formula & space group & theory & F_vib including zero-point energy at 50 K [meV/atom] & F_vib including zero-point energy at 100 K [meV/atom] & F_vib including zero-point energy at 200 K [meV/atom] & F_vib including zero-point energy at 298 K [meV/atom] & F_vib including zero-point energy at 600 K [meV/atom] & F_vib including zero-point energy at 1000 K [meV/atom] \\
\hline
NiTaO4 & I41md & r²SCAN+U & 69 & 67 & 59 & 44 & -39 & -204 \\
Sc2VO4(AsO4) & I-4m2 & r²SCAN & 76 & 74 & 67 & 52 & -28 & -188 \\
10H-zinc sulphide & - & r²SCAN & 39 & 36 & 21 & -5 & -125 & -342 \\
VB4O7 & Cmcm & r²SCAN+U & 122 & 122 & 119 & 112 & 67 & -40 \\